First-principles data

| formula | system | functional | E_elec(S = 3/2) − E_elec(S = 1/2) [eV] |
|---|---|---|---|
| gaseous Mn(SiH3)(CO)4⁺ | doublet, rearranged, cation of: tetracarbonyl(silyl)manganese | B2GP-PLYP-D3(BJ)//ωB97X-D3(BJ) | 1.28 |